Calculated properties

We ran DFT-LDA on Pb4SnS3Se2 in I4/mmm and found that its ΔEf is -0.5 eV/atom.
We ran HSE06 hybrid DFT on MgGaInSe2STe in P1 and found that its calculated band gap is 2.3 eV.
We ran MACE-MPA-0 (machine-learned potential) on InPO4 in P6222 and found that its ΔEf is -2.1 eV/atom.
We ran r2SCAN meta-GGA on La2SbSe in P4/mmm and found that its lattice parameter a is 4.492 angstrom, its lattice parameter c is 6.343 angstrom, its density is 6.210 g cm⁻³ and its average nearest-neighbor distance is 3.171 angstrom.
We ran r2SCAN meta-GGA on In5Ga3N8 in C222 and found that its density is 8.070 g cm⁻³, its average nearest-neighbor distance is 2.161 angstrom, its lattice parameter a is 6.415 angstrom, its lattice parameter b is 8.941 angstrom, its lattice parameter c is 6.424 angstrom and its average distance from the In site to its 6 nearest neighbors is 2.298 angstrom.
When MgCd3STe3 in R3m is calculated with DFT-LDA, the calculated minimum direct energy gap is 0.474 eV.
We ran evGW@r2SCAN on Sr3Sb2O8 in R-3m (remark: doubtful: the differences between the cells may be largely numerical noise or rounding) and found that its calculated minimum direct energy gap is 5.677 eV.
When Ga4B2As5Sb in P3m1 is calculated with BEEF-vdW, the wavenumber of the lowest-lying optical phonon at the Brillouin zone centre (negative if imaginary) is 25.12 1/cm.
When C4H5ClN2O4 in P21/c (at 3 GPa) is calculated with HSE06+D3, the CBM effective mass is 2.94 mₑ.
When RbAs4N3O6 in P6/mmm is calculated with r2SCAN+D3(BJ), the CBM effective mass is 0.42 mₑ.
When Zr4N5 in I4/m ((001) biaxial strain, ε = +1.6%) is calculated with PET-OMAD-S (machine-learned potential), the volume per atom is 13 Å³ per atom.
We ran B3LYP on CdI2-type SiS2 and found that its calculated minimum direct energy gap is 3.369 eV.
When AgLiIn2Te4 in P1 is calculated with DFT-LDA (remark: doubtful: it includes the strain energy of another functional's geometry), the ΔEf is -0.3 eV/atom.
We ran RPA@r2SCAN on WIr2Co in P4/mmm and found that its ΔEf is -0.2 eV/atom.
We ran DFT-LDA on AgPtB in P-3m1 (-3% [11-20] uniaxial strain, lateral dimensions fixed) (remark: doubtful: the cells may differ in a second way, such as a distortion that only some of them made, so their differences needn't come from the stated change) and found that its DOS near EF (about ±0.4 eV) is 0.369 states/eV per atom.
We ran DFT-LDA on a 2D form of Hg6TeS3Se2 (in-plane strain: +0.8%, biaxial) and found that its CBM effective mass is 0.22 mₑ.